DFT results

We ran SevenNet-l3i5 (machine-learned potential) on CoSi (space group Fm-3m) and found that its ΔE relative to P213 is 690.4 meV atom⁻¹.

We ran DFT (LDA) on manganese silicide (space group F4̄3m) (remark: doubtful: it includes the strain energy of another functional's geometry) and found that its ΔE relative to P213 is 1511 meV atom⁻¹.

When alpha-quartz SiO2 (space group P3221) is calculated with DFT-r2SCAN (remark: doubtful: it includes the strain energy of another functional's geometry), the ΔE relative to P213 is -7.91 meV atom⁻¹.

When FeSi (space group P63/mmc) (started as wurtzite) is calculated with DFT-PBE (remark: doubtful: it includes the strain energy of another functional's geometry), the ΔE relative to P213 is 723.3 meV atom⁻¹.